| crystal | system | functional | integrated spin magnetization in the atom's Voronoi volume [electrons] |
|---|---|---|---|
| baddeleyite-type hafnium oxide | Sn-W pair (Sn_Hf–W_Hf), charge +1, spin 1/2, about C1 symmetry, nucleus: Sn with 6 O at 2.02 to 2.17 Å, part of the defect, 3.65 Å from the atom with the most spin | r2SCAN on HSE06 geometries | 0.002 |